Compound; Symmetry; Method; Formation energy [eV per atom]
PdRu7Ge4; P-3m1; DFT (PBEsol); -0.07
Ru2O2BrCl3; C2; r2SCAN+rVV10; -0.95